First-principles data

## Rh(111): cyclo[CH2CH2CH2CH2CH2CH2CH2CH2]* → cyclo[CH2CH2CH2CH2CH2CH2CH2CH]* + H*
harmonic transition-state theory on optB88-vdW//rev-vdW-DF2 results
remark: the same calculation in rev-vdW-DF2 missed its lab check on barriers
log10(k1/s⁻¹), forward step, T = 200 °C: 6.0
log10(k1/s⁻¹), forward step, T = 300 °C: 7.2
log10(k1/s⁻¹), forward step, T = 400 °C: 8.1
log10 of the reverse rate constant in s⁻¹ at 300 °C, per site at unit coverages: 8.6
log10 of the probability of reaction per surface impingement from the gas at 300 °C: -0.7